Calculated properties

DFT (LDA) run on LiScF4 (R-3m), at 6 GPa finished: volume = 10 Å³/atom